Computed values

r2SCAN predicts that ScTaP$_{2}$ (I4$_{1}$/amd) has a density of 7.029 g cm⁻³, an avg. NN distance r$_{NN}$ of 2.552 Å, a length of lattice vector a of 5.140 Å, a lattice parameter c of 10.29 Å and an average distance from the Ta site to its 6 nearest neighbors of 2.562 Å.

PBEsol predicts that Ti$_{3}$BC$_{3}$ (P4/mmm) has a density of 4.657 g cm⁻³, an avg. NN distance r$_{NN}$ of 1.829 Å, a length of lattice vector a of 3.049 Å, a lattice parameter c of 7.302 Å and an average Ti-site bond length (first coordination sphere) of 2.145 Å.

r2SCAN predicts that ordered Hf$_{2}$In$_{0.5}$Ga$_{0.5}$C (P-6m2) has a density of 11.33 g cm⁻³, an avg. NN distance r$_{NN}$ of 2.457 Å, a length of lattice vector a of 3.297 Å, a lattice parameter c of 14.37 Å and an average distance from the C site to its 6 nearest neighbors of 2.267 Å.

r2SCAN gives ordered Sn$_{0.875}$Si$_{0.125}$ (R3m) a density of 5.357 g cm⁻³, an avg. NN distance r$_{NN}$ of 2.749 Å, a length of lattice vector a of 4.547 Å, a lattice parameter c of 44.61 Å and an average distance from the Sn site to its 4 nearest neighbors of 2.799 Å.